Calculated properties

At the BEEF-vdW level, Ga2 In3 Sb5 [No. 8] shows a formation energy of -0.12 eV per atom.

According to BEEF-vdW, SrCu2In2 [I4/mmm] has a formation energy of -0.20 eV per atom.

According to HSE06, As1 Rb1 Zn1 [No. 129] has a formation energy of -0.49 eV per atom.

According to mBEEF, Cu1 In1 O4 Si1 [No. 74] has a formation energy of -1.86 eV per atom.

According to HSE06, O4 W2 Zn1 [No. 227] has a formation energy of -1.16 eV per atom.

According to PET-OMat-S (machine-learned potential), Os1 Pd1 Sb1 [No. 216] has a formation energy of 0.30 eV per atom.

According to r²SCAN, Pt1 Si2 V2 [No. 127] has a formation energy of -0.56 eV per atom.

According to LAK, Cs2 O2 S2 W1 [No. 15] (remark: doubtful: it includes the strain energy of another functional's geometry) has a formation energy of -1.89 eV per atom.